DFT results

TiNi₉Sn₂ (space group P4/mmm, #123), recoil-free γ-ray resonance absorption by tin-119 / r2SCAN / Sn isomer shift δ (vs. CaSnO₃ or SnO₂): 1.39 mm/s / Mössbauer quadrupole splitting of tin: -0.09 mm/s / electric field gradient Vzz at Sn: 1.04 ×10²¹ V/m² / tin electric field gradient (EFG) asymmetry parameter: 0.00
SrCaAgSn (space group F4̄3m, #216), recoil-free γ-ray resonance absorption by tin-119 / r2SCAN / Sn isomer shift δ (vs. CaSnO₃ or SnO₂): 2.02 mm/s / Mössbauer quadrupole splitting of tin: 0.00 mm/s
ZrSnTe (space group I4/mmm), 119Sn Mössbauer spectrum / r2SCAN / Sn isomer shift δ (vs. CaSnO₃ or SnO₂): 1.87 mm/s / Mössbauer quadrupole splitting of tin: 1.55 mm/s / electric field gradient Vzz at Sn: -18.2 ×10²¹ V/m² / tin electric field gradient (EFG) asymmetry parameter: 0.41
Sc₃Ru₂Sn (space group P4/mmm, #123), recoil-free γ-ray resonance absorption by tin-119 / r2SCAN / Sn isomer shift δ (vs. CaSnO₃ or SnO₂): 1.89 mm/s / Mössbauer quadrupole splitting of tin: 0.55 mm/s / electric field gradient Vzz at Sn: -6.59 ×10²¹ V/m² / tin electric field gradient (EFG) asymmetry parameter: 0.00
BaAgInSn₂ (space group I4mm, #107), recoil-free γ-ray resonance absorption by tin-119 / r2SCAN / Sn isomer shift δ (vs. CaSnO₃ or SnO₂): 2.34 mm/s / Mössbauer quadrupole splitting of tin: 1.31 mm/s / electric field gradient Vzz at Sn: -15.7 ×10²¹ V/m² / tin electric field gradient (EFG) asymmetry parameter: 0.24
CuGaSn (space group R3̄m, #166), recoil-free γ-ray resonance absorption by tin-119 / r2SCAN / Sn isomer shift δ (vs. CaSnO₃ or SnO₂): 2.18 mm/s / Mössbauer quadrupole splitting of tin: -0.54 mm/s / electric field gradient Vzz at Sn: 6.46 ×10²¹ V/m² / tin electric field gradient (EFG) asymmetry parameter: 0.00
La₅SnSb₄ (space group I4/m, #87), recoil-free γ-ray resonance absorption by tin-119 / r2SCAN+rVV10 / Sn isomer shift δ (vs. CaSnO₃ or SnO₂): 2.11 mm/s / Mössbauer quadrupole splitting of tin: -0.40 mm/s / electric field gradient Vzz at Sn: 4.81 ×10²¹ V/m² / tin electric field gradient (EFG) asymmetry parameter: 0.00
Ca₂GaSnN (space group P2₁/m, #11), recoil-free γ-ray resonance absorption by tin-119 / r2SCAN / Sn isomer shift δ (vs. CaSnO₃ or SnO₂): 1.91 mm/s / Mössbauer quadrupole splitting of tin: -0.38 mm/s / electric field gradient Vzz at Sn: 4.06 ×10²¹ V/m² / tin electric field gradient (EFG) asymmetry parameter: 0.85
Na3Sn2ClF6 (space group R-3c), 119Sn Mössbauer spectrum / r2SCAN / Sn isomer shift δ (vs. CaSnO₃ or SnO₂): 3.20 mm/s / Mössbauer quadrupole splitting of tin: 2.24 mm/s / electric field gradient Vzz at Sn: -27.1 ×10²¹ V/m² / tin electric field gradient (EFG) asymmetry parameter: 0.00
AgBi₂SnS₅ (space group Cmc2₁, #36), recoil-free γ-ray resonance absorption by tin-119 / r2SCAN+rVV10 / Sn isomer shift δ (vs. CaSnO₃ or SnO₂): 2.49 mm/s / Mössbauer quadrupole splitting of tin: 0.08 mm/s / electric field gradient Vzz at Sn: -0.86 ×10²¹ V/m² / tin electric field gradient (EFG) asymmetry parameter: 0.61
Ni₂Pt₂SnSi (space group P4mm, #99), recoil-free γ-ray resonance absorption by tin-119 / r2SCAN / Sn isomer shift δ (vs. CaSnO₃ or SnO₂): 1.41 mm/s / Mössbauer quadrupole splitting of tin: 0.56 mm/s / electric field gradient Vzz at Sn: -6.76 ×10²¹ V/m² / tin electric field gradient (EFG) asymmetry parameter: 0.00
ZrSnSe₂ (space group R3̄m, #166), recoil-free γ-ray resonance absorption by tin-119 / r2SCAN+rVV10 / Sn isomer shift δ (vs. CaSnO₃ or SnO₂): 3.19 mm/s / Mössbauer quadrupole splitting of tin: -1.15 mm/s / electric field gradient Vzz at Sn: 13.9 ×10²¹ V/m² / tin electric field gradient (EFG) asymmetry parameter: 0.00
CeAuSn (space group P6₃/mmc, #194), recoil-free γ-ray resonance absorption by tin-119 / r2SCAN / Sn isomer shift δ (vs. CaSnO₃ or SnO₂): 1.72 mm/s / Mössbauer quadrupole splitting of tin: 0.51 mm/s / electric field gradient Vzz at Sn: -6.16 ×10²¹ V/m² / tin electric field gradient (EFG) asymmetry parameter: 0.00
Ca₂GaSn₄ (space group I4/mmm, #139), recoil-free γ-ray resonance absorption by tin-119 / r2SCAN / Sn isomer shift δ (vs. CaSnO₃ or SnO₂): 2.31 mm/s / Mössbauer quadrupole splitting of tin: 1.24 mm/s / electric field gradient Vzz at Sn: 12.9 ×10²¹ V/m² / tin electric field gradient (EFG) asymmetry parameter: 1
Zr2Ru5SnSi2 (space group P4/mbm), 119Sn Mössbauer spectrum / r2SCAN / Sn isomer shift δ (vs. CaSnO₃ or SnO₂): 1.30 mm/s / Mössbauer quadrupole splitting of tin: -0.85 mm/s / electric field gradient Vzz at Sn: 10.2 ×10²¹ V/m² / tin electric field gradient (EFG) asymmetry parameter: 0.00
K2SnTe2S (space group C2/m), 119Sn Mössbauer spectrum / r2SCAN+rVV10 / Sn isomer shift δ (vs. CaSnO₃ or SnO₂): 1.63 mm/s / Mössbauer quadrupole splitting of tin: 1.05 mm/s / electric field gradient Vzz at Sn: -11.3 ×10²¹ V/m² / tin electric field gradient (EFG) asymmetry parameter: 0.86
tin monoxide (space group Pmn2₁, #31), recoil-free γ-ray resonance absorption by tin-119 / r2SCAN+rVV10 / Sn isomer shift δ (vs. CaSnO₃ or SnO₂): 2.75 mm/s / Mössbauer quadrupole splitting of tin: 2.11 mm/s / electric field gradient Vzz at Sn: -24.8 ×10²¹ V/m² / tin electric field gradient (EFG) asymmetry parameter: 0.39
AgGa2Sn2 (space group P4/mbm), 119Sn Mössbauer spectrum / r2SCAN / Sn isomer shift δ (vs. CaSnO₃ or SnO₂): 2.88 mm/s / Mössbauer quadrupole splitting of tin: -0.66 mm/s / electric field gradient Vzz at Sn: 7.95 ×10²¹ V/m² / tin electric field gradient (EFG) asymmetry parameter: 0.06
Sn2TeBr2 (space group R-3m), 119Sn Mössbauer spectrum / r2SCAN+rVV10 / Sn isomer shift δ (vs. CaSnO₃ or SnO₂): 3.92 mm/s / Mössbauer quadrupole splitting of tin: -0.06 mm/s / electric field gradient Vzz at Sn: 0.69 ×10²¹ V/m² / tin electric field gradient (EFG) asymmetry parameter: 0.00
Ca₄RuSn (space group C2/c, #15), recoil-free γ-ray resonance absorption by tin-119 / r2SCAN / Sn isomer shift δ (vs. CaSnO₃ or SnO₂): 1.87 mm/s / Mössbauer quadrupole splitting of tin: -0.69 mm/s / electric field gradient Vzz at Sn: 8.18 ×10²¹ V/m² / tin electric field gradient (EFG) asymmetry parameter: 0.38
Y2Ag3Sn (space group Fmmm), 119Sn Mössbauer spectrum / r2SCAN / Sn isomer shift δ (vs. CaSnO₃ or SnO₂): 1.78 mm/s / Mössbauer quadrupole splitting of tin: -0.67 mm/s / electric field gradient Vzz at Sn: 8.07 ×10²¹ V/m² / tin electric field gradient (EFG) asymmetry parameter: 0.22
Tl₂SnCl₂F₄ (space group C2/m, #12), recoil-free γ-ray resonance absorption by tin-119 / r2SCAN+rVV10 / Sn isomer shift δ (vs. CaSnO₃ or SnO₂): 0.06 mm/s / Mössbauer quadrupole splitting of tin: -0.52 mm/s / electric field gradient Vzz at Sn: 5.82 ×10²¹ V/m² / tin electric field gradient (EFG) asymmetry parameter: 0.65
BaZn₂Sn₂ (space group I4/mmm, #139), recoil-free γ-ray resonance absorption by tin-119 / r2SCAN / Sn isomer shift δ (vs. CaSnO₃ or SnO₂): 2.25 mm/s / Mössbauer quadrupole splitting of tin: 1.70 mm/s / electric field gradient Vzz at Sn: -20.5 ×10²¹ V/m² / tin electric field gradient (EFG) asymmetry parameter: 0.00
Zr₄SnSb₇ (space group Pm, #6), recoil-free γ-ray resonance absorption by tin-119 / r2SCAN / Sn isomer shift δ (vs. CaSnO₃ or SnO₂): 2.07 mm/s / Mössbauer quadrupole splitting of tin: 2.22 mm/s / electric field gradient Vzz at Sn: -26.8 ×10²¹ V/m² / tin electric field gradient (EFG) asymmetry parameter: 0.02